1. amorphous SiO2 with 4.1 OH per nm², surface O atom (bonded to H and Si, and to Al of the adsorbate; donating an H bond to O; 0.1 Å below the adsorbate-free surface's top heavy atom) beside intact adsorbed AlMe2Cl, coverage 0.69 per nm²: r²SCAN ΔSCF on r²SCAN+rVV10 geometries (remark: its lab check passed, but had no case like this; one small patch, and a learned potential made the glass; the surface is metastable, as it has a lower form) BE(O 1s) relative to E_vac of the surface prior to adsorption (single-line experimental calibration) 538.98 eV, oxygen 1s core-electron binding energy shift (ΔCEBE) from the same level in the substrate 0.77 eV, initial-state contribution to the O 1s core-level shift relative to the substrate peak 0.60 eV, final-state relaxation term in BE(O 1s) − BE(substrate O 1s) 0.17 eV